First-principles data

solid Al(iPr-amd)2Cl, molecular crystal, space group C2/c, Z = 2 in the primitive cell, hypothetical structure based on the Ga analogue by rev-vdW-DF2 → mean Al–Cl bond distance 2.198 Å, mean Al–N bond distance 1.982 Å, nearest Cl–H distance between neighboring molecules 2.78 Å, closest approach of hydrogen atoms in different molecules 2.20 Å, closest approach of carbon atoms in different molecules 3.34 Å, nearest Al–C distance between neighboring molecules 4.36 Å
solid Al2(OSiMe3)2Cl4, molecular crystal, space group P21/c, 2 formula units per primitive cell by rev-vdW-DF2 → mean Al–Cl bond distance 2.116 Å, mean Al–O bond distance 1.821 Å, mean bridged Al-Al distance 2.687 Å, nearest Cl–H distance between neighboring molecules 2.80 Å, nearest Cl–C distance between neighboring molecules 3.66 Å, closest approach of hydrogen atoms in different molecules 2.54 Å